Calculated properties

monoclinic HfO2, substitutional In impurity at the Hf site complexed with interstitial Li, charge +1, spin 1/2, about C1 symmetry, nucleus: Hf with 7 O at 2.07 to 2.19 Å, 2.16 Å from the atom with the most spin by HSE06 hybrid DFT (remark: the isotropic part lacks core polarization) → ¹⁷⁷Hf principal hyperfine coupling constant (smallest in magnitude) -19.1 MHz, ¹⁷⁷Hf A-tensor eigenvalue of intermediate magnitude -20.7 MHz, largest-magnitude principal value of the ¹⁷⁷Hf hyperfine tensor -22.2 MHz
α-AlF3(01-12) at its sixfold-coordinated site, ligand transfer F* + AlCl(CH3)2 → CH3* + AlFCl(CH3), which hands CH3 to a top Al atom (originally bonded to 6 F; already with 2 CH3 in place of as many F), 1.92 nm² supercell by RPBE//r2SCAN+rVV10 (remark: not checked against measurements) → adsorption energy before reaction (negative if bound) -0.88 eV
ferroelectric Pca2_1 Hf0.5Zr0.5O2(001) film sandwiched between W(110) electrodes under short-circuit conditions, film of 8 cation layers, cation-ordered alloy, lattice-matched bcc W, sharp interfaces and one domain, cubic fluorite as the P = 0 reference, first metal plane of the top electrode made of Mo by RPBE on r2SCAN+rVV10 geometries (remark: not checked against measurements) → up-minus-down polarization difference in n-type SBH, averaged over both electrodes -0.25 eV, [E(P↑) − E(P↓)]/A 0.22 J/m2
amorphous 1:3:2 indium-gallium-zinc oxide, Zn atom (bonded to 3 O and 1 H; to 3 O without the defect; 2.00 Å from the defect) at interstitial H (charge -1; as H on metal; nearest metals Zn at 1.8 Å, In at 2.0 Å, Zn at 2.0 Å, Ga at 3.1 Å and Zn at 3.6 Å) by HSE06 on r2SCAN geometries (remark: such values missed their lab check; a learned potential made the glass; usually not the lowest form at this charge; includes a lasting rearrangement of the glass) → zinc-67 quadrupolar coupling C_Q -44.7 MHz